{"formula": "trigonal SbS", "sg": "P-3m1, no. 164", "xc": "r2SCAN+rVV10", "calculated occupied-unoccupied gap [eV]": 0.000}
{"formula": "rhombohedral YNiAl4Ge2 (11-20)", "sg": "R-3m, no. 166", "case": "slab thickness = 6.1 Å", "xc": "DFT-PBEsol", "workfunction [eV]": 4.3}
{"formula": "orthorhombic Li4CuNBr2", "sg": "Immm, no. 71", "xc": "r2SCAN+D4", "calculated band gap [eV]": 1.5}
{"formula": "NiCl2", "sg": "P63mc", "case": "sheet, 3 layers", "xc": "HISS", "EA [eV]": 3.7}